According to SCAN+rVV10, FeMn2Ni [P2/m] (on the lattice of FePd2Ni) has a density of states within about 0.2 eV of the Fermi level of 0.844 states/eV per atom, a mean Fermi velocity of 2.973 10⁵ m/s, a spin polarisation near the Fermi level of -60.57 % and a largest spin moment on one atom of 3.660 μB.
At the HSE06 level, CaLaPd2As2 (calcium lanthanum palladium arsenide) [P-3m1] shows a density of states within about 0.2 eV of the Fermi level of 0.194 states/eV per atom.
At the HSE06+D3(BJ) level, Pd5SnTe2 (palladium tin telluride) [I4/mmm] shows a density of states within about 0.2 eV of the Fermi level of 0.298 states/eV per atom.
At the r2SCAN level, PdAuSn [R3m] shows a density of states within about 0.2 eV of the Fermi level of 0.394 states/eV per atom and a mean Fermi velocity of 9.259 10⁵ m/s.
At the MS-PBEl level, intermetallic Ti2Al [Cmcm] shows a density of states within about 0.2 eV of the Fermi level of 0.856 states/eV per atom.
According to PBEsol, InPbSb (indium lead antimonide) [P63mc] (biaxially strained by -1.5% in the (0001) plane) has a density of states within about 0.2 eV of the Fermi level of 0.405 states/eV per atom, an energy relative to the unstrained cell of 2.575 meV/atom and a mean in-plane stress, positive in tension of -0.965 GPa.
At the r²SCAN+rVV10 level, TaIr2 [Fd-3m] (on the lattice of TaCo2) shows a density of states within about 0.2 eV of the Fermi level of 0.815 states/eV per atom.
According to rev-vdW-DF2, C3Si2 [R3m] (2 GPa) has a density of states within about 0.2 eV of the Fermi level of 0.140 states/eV per atom.
At the TPSS level, intermetallic W2Au [I4/mmm] shows a density of states within about 0.2 eV of the Fermi level of 0.671 states/eV per atom and a mean Fermi velocity of 5.288 10⁵ m/s.
At the LAK level, intermetallic LiNbPt2 [P4/mmm] (biaxially strained by +2% in the (001) plane) shows a density of states within about 0.2 eV of the Fermi level of 0.616 states/eV per atom, a mean Fermi velocity of 5.247 10⁵ m/s, an energy relative to the unstrained cell of 6.512 meV/atom and a mean in-plane stress, positive in tension of 3.074 GPa.
At the r²SCAN+SOC level, Sc4SbTe4 [C2/m] shows a density of states within about 0.2 eV of the Fermi level of 0.325 states/eV per atom.
According to r2SCAN, Au2Ag3 [R-3m] has a density of states within about 0.2 eV of the Fermi level of 0.261 states/eV per atom.
According to WC, Cd3S3SeSn [P4/mmm] (constrained to the Cd3ZnS3Se lattice) has a density of states within about 0.2 eV of the Fermi level of 0.159 states/eV per atom.
At the BEEF-vdW level, MnPtZn2 [P4/mmm] (at 2.5 GPa) shows a density of states within about 0.2 eV of the Fermi level of 0.547 states/eV per atom, a mean Fermi velocity of 5.045 10⁵ m/s, a spin polarisation near the Fermi level of -53.61 % and a largest spin moment on one atom of 3.551 μB.
At the LDA level, intermetallic Co2Al3 [I4/mmm] (3 GPa) shows a density of states within about 0.2 eV of the Fermi level of 0.647 states/eV per atom, a spin polarisation near the Fermi level of -12.05 % and a largest spin moment on one atom of 0.253 μB.
According to r2SCAN, intermetallic NbRuCoIr [F-43m] has a density of states within about 0.2 eV of the Fermi level of 0.921 states/eV per atom, a mean Fermi velocity of 3.394 10⁵ m/s, a spin polarisation near the Fermi level of -31.85 % and a largest spin moment on one atom of 1.738 μB.